Compound  Case  Theory  Remark  Change in enthalpy on reaction, ΔH, at 298 K [eV]
reaction MoOF4(g) + 7/4 chd(g) → Mo(s) + 5/3 C6H6(g) + 1/2 CO2(g) + 4 HF(g)  chd: 1,3-cyclohexadiene  ωB97M-V with measured sublimation enthalpies  this method missed its lab check  -0.45
reaction Ru(CH2CHCHCH2)(PhEt)(g) + 4 CH3OH(g) → Ru(s) + 3 CH3CH2CHCH2(g) + 4 HCHO(g)  PhEt: ethylbenzene  ωB97M-V with measured sublimation enthalpies  this method missed its lab check  1.28
reaction Ir(EtCp)(chd)(g) + 29/2 O2(g) → Ir(s) + 13 CO2(g) + 11/2 H2(g) + 3 H2O(g)  chd: 1,3-cyclohexadiene  ωB97M(2) with measured sublimation enthalpies  the same calculation in ωB97M-V missed its lab check  -60.65
reaction Rh(hfac)(CO)2(g) + 1/2 SiH4(g) → Rh(s) + 1/2 SiH3OC(CF3)(CHC(CF3)(O))(g) + 1/2 Hhfac(g) + 2 CO(g)  Hhfac: hexafluoroacetylacetone (enol), hfac: hexafluoroacetylacetonate  ωB97M(2) with measured sublimation enthalpies  the same calculation in ωB97M-V missed its lab check  0.51